DFT results

When the H_Rh defect 5.2 Å below the Rh(110) surface (H sits at the side of the vacancy, whose formation is included) is calculated with rev-vdW-DF2, the h_H above the clean-surface top atomic plane is -4.31 Å, the off-center displacement of H is 1.13 Å, the shortest H–Rh distance is 1.83 Å, the Bader charge on H is -0.07 e and the maximum host-atom displacement Δr_max is 0.07 Å.
When H_Si defect 2.8 Å beneath the Si/Ti-terminated (131) surface of C54 TiSi₂ (axes a < b < c, H sits at the side of the vacancy, whose formation is included) is calculated with rev-vdW-DF2 (remark: metastable, as a structure with a displaced host atom lies lower), the h_H above the clean-surface top atomic plane is -3.62 Å, the off-center displacement of H is 1.30 Å, the shortest H–Si distance is 1.80 Å, the shortest H–Ti distance is 1.90 Å, the Bader charge on H is -0.53 e and the maximum host-atom displacement Δr_max is 0.97 Å.
We ran rev-vdW-DF2 on H in place of one Pt atom 1.0 Å below the Si-terminated PtSi(011) surface (axes b < a < c, H sits at the side of the vacancy, whose formation is included) (remark: metastable, as the impurity lies lower away from the site) and found that its h_H above the clean-surface top atomic plane is 0.04 Å, its off-center displacement of H is 1.96 Å, its shortest H–Si distance is 1.70 Å, its shortest H–Pt distance is 1.80 Å, its Bader charge on H is -0.36 e and its maximum host-atom displacement Δr_max is 0.38 Å.
When the transition state for diffusion of H into the Si-terminated hexagonal MoSi2(10-11) surface (the most weakly bound atom of an adsorbed layer of 9.8 H atoms/nm² (7 per cell), with the others left on the surface, between its most stable site up to 2.15 Å deep and that 2.15 to 4.3 Å deep) is calculated with rev-vdW-DF2, the h_H above the clean-surface top atomic plane is -3.27 Å, the shortest H–Si distance is 1.63 Å, the shortest H–Mo distance is 1.74 Å, the r(H···H) to the closest other H in the layer is 4.27 Å and the Bader charge on H is -0.65 e.
When the H penetration TS at RuAl(110) (Al/Ru-terminated) (the most weakly bound atom of an adsorbed layer of 10.5 H atoms/nm² (8 per cell), with the others left on the surface, between its most stable site on the surface and that up to 2.15 Å deep) is calculated with rev-vdW-DF2, the h_H above the clean-surface top atomic plane is -0.81 Å, the shortest H–Ru distance is 1.65 Å, the shortest H–Al distance is 1.96 Å, the r(H···H) to the closest other H in the layer is 2.94 Å and the Bader charge on H is -0.46 e.
When Al-terminated Al₃Ti(110) with subsurface interstitial H (the most weakly bound atom of an adsorbed layer of 10.0 H atoms/nm² (7 per cell), with the others left on the surface, most stable site up to 2.15 Å deep) is calculated with rev-vdW-DF2, the h_H above the clean-surface top atomic plane is -1.07 Å, the shortest H–Ti distance is 1.80 Å, the shortest H–Al distance is 1.90 Å, the distance of the hydrogen atom from the nearest neighboring hydrogen atom is 2.20 Å, the r(H···H) to the closest other H in the layer is 2.20 Å and the Bader charge on H is -0.98 e.
When Co/Si-terminated CoSi(100) with one Co atom 0.1 Å below the surface replaced by H (H sits at the side of the vacancy, whose formation is included) is calculated with rev-vdW-DF2, the h_H above the clean-surface top atomic plane is 1.45 Å, the off-center displacement of H is 2.39 Å, the shortest H–Si distance is 1.51 Å, the Bader charge on H is -0.58 e and the maximum host-atom displacement Δr_max is 0.17 Å.
When H in place of one Pd atom in the top plane of the Pd(111) surface (H sits at the side of the vacancy, whose formation is included) is calculated with rev-vdW-DF2, the h_H above the clean-surface top atomic plane is 0.58 Å, the off-center displacement of H is 1.66 Å, the shortest H–Pd distance is 1.71 Å, the Bader charge on H is -0.05 e and the maximum host-atom displacement Δr_max is 0.06 Å.
When H in place of one Si atom 2.6 Å below the Si-terminated MnP-type RhSi(011) surface (axes b < a < c) is calculated with rev-vdW-DF2, the h_H above the clean-surface top atomic plane is -2.42 Å, the off-center displacement of H is 0.70 Å, the shortest H–Rh distance is 1.80 Å, the Bader charge on H is -0.10 e and the maximum host-atom displacement Δr_max is 1.00 Å.
We ran rev-vdW-DF2 on subsurface H interstitial in N-terminated ε-TaN(101̄1) (the most weakly bound atom of an adsorbed layer of 9.5 H atoms/nm² (8 per cell), with the others left on the surface, most stable site 2.15 to 4.3 Å deep) and found that its h_H above the clean-surface top atomic plane is -3.95 Å, its shortest H–Ta distance is 1.94 Å, its shortest H–N distance is 2.31 Å, its r(H···H) to the closest other H in the layer is 4.40 Å and its Bader charge on H is -0.47 e.